Simulation summary

α-cristobalite SiO2(101) slab bearing 4.9 single silanols (≡Si-OH) per square nanometer of surface, band of the Si-O stretch of OH bonded to La and Si (mixed with the Si-O stretch of OH bonded to Si; the lower in wavenumber of 2 such; one mode per cell) at the reacting site after the step La-O-H* + HfCl4 → La-O-HfCl3* + HCl (earlier: LaCp3 binds at O-H and loses Cp as CpH, then H2O replaces the grafted group's Cp with OH, releasing CpH (twice)), cell area 1.6 nm² by r2SCAN+rVV10 (remark: not checked against measurements; the product may have lower forms) -> IR intensity per cell with the field normal to the surface 84 km/mol